ordered In0.875Ga0.125Te0.25Se0.75 (No. 6), Sb-for-Se substitution (site 6 of 6), 1 out of 12 by r2SCAN+rVV10 => calculated largest eigenvalue gap in the neighborhood of the Fermi level 0.244 eV, calculated energy of the lowest unoccupied state relative to the highest occupied state 0.000 eV
(101) Sc2HfP2 surface (No. 127), 12.7 Å thin film by r²SCAN => average DOS within approximately ±0.2 eV of the Fermi level 0.771 states/eV per atom